Calculated properties

With PBEsol, we obtain for the (110) surface of WMoGeSi3 (P4mm) (4.6 Å film) a work function φ of 4.6 eV.
Calculations on the (100) surface of CaMnZn2 (P4/nmm) (6.1 Å film) with PBEsol yield a work function φ of 3.3 eV.
With PBE, we obtain for the Pt2Mo-type Ni2V (001) surface (Immm) (11.3 Å film) a work function φ of 4.9 eV.
Calculations on the TaZrC2 (110) surface (P4/mmm) (4.6 Å film) with PBE yield a work function φ of 3.1 eV.
Calculations on the α-BiLi (110) surface (4.7 Å film) with PBEsol yield a work function φ of 3.5 eV.
Calculations on a sheet of Y2C2IBr with PBEsol yield a work function φ of 4.5 eV.
With PBEsol, we obtain for the IrMn3 (0001) surface (P63/mmc) (8.0 Å film) (remark: doubtful) a work function φ of 5.1 eV.
Calculations on the FeAs4 (001) surface (C2/c) (14.8 Å film) with PBEsol (remark: doubtful) yield a work function φ of 4.9 eV.
Calculations on the bcc molybdenum (111) surface (3.6 Å film) with r2SCAN yield a work function φ of 4.1 eV. In the lab, it shows a work function of 4.3 eV (single crystal, (111) face, thermionic emission).
With r2SCAN, we obtain for the Ni2PtFe (110) surface (Pmmm) (8.4 Å film) a work function φ of 5.1 eV.
With PBE, we obtain for the NbTa2C3 (100) surface (C2/m) (20.0 Å film) a work function φ of 3.4 eV.
With PBEsol, we obtain for the (110) surface of rock-salt ScS (Fm-3m) (14.6 Å film) a work function φ of 3.1 eV.
With vdW-DF-C09, we obtain for a sheet of NbWS3Se (C2/m) (1 layer) (remark: doubtful) a work function φ of 5.8 eV.
Calculations on a sheet of ScSbSe2Te (R3m) (3 layers) with r2SCAN (remark: doubtful) yield a work function φ of 6.3 eV.
Calculations on the RhLaGe3 (100) surface (I4mm) (4.4 Å film) with r2SCAN yield a work function φ of 4.2 eV.
With PBEsol, we obtain for S substituting for Cl in a sheet of YCl (5.56% S) (remark: doubtful) a work function φ of 4.5 eV.
Calculations on the AuPtBa2As2 (11-20) surface (P-6m2) (6.6 Å film) with vdW-DF-cx yield a work function φ of 3.1 eV.
Calculations on a (11-20)-cut slab of molybdenum monocarbide (about 7 Å thick) with LDA yield a work function φ of 4.6 eV.
Calculations on the AuMg3 (0001) surface (P63/mmc) (17.1 Å film) with PBE yield a work function φ of 3.3 eV.
Calculations on a (001)-cut slab of FeNi (about 9 Å thick ({10-10} on the underlying hexagonal axes), with Mn for the outermost Fe) with PBEsol yield a work function φ of 4.6 eV.
With PBEsol, we obtain for the Sn2CuAu (010) surface (Pnnm) (10.9 Å film) a work function φ of 4.5 eV.
With PBEsol, we obtain for the (11-20) surface of TiMoC (P3m1) (4.5 Å film) a work function φ of 3.6 eV.
With HSE06, we obtain for a freestanding sheet of Sn3HfTe8 (remark: doubtful: this k-mesh is coarse for a metal) a work function φ of 5.5 eV.
With PBEsol, we obtain for the (0001) surface of hcp Ru (P63/mmc) (12.7 Å film) a work function φ of 5.1 eV. Experimentally, it has a work function of 5.52 eV (single crystal, (0001) face, photoemission).